GGA-PBEsol run on NbHfN2 [P-3m1], 2 + 2 superlattice finished: bulk resistivity at room temperature = 51.7 μΩ cm
GGA-PBEsol run on NiRu2W [P4/mmm], -1% uniaxial strain along [001] (remark: without LO-TO splitting) finished: highest phonon wavenumber at q = 0 (without LO–TO splitting) = 236 1/cm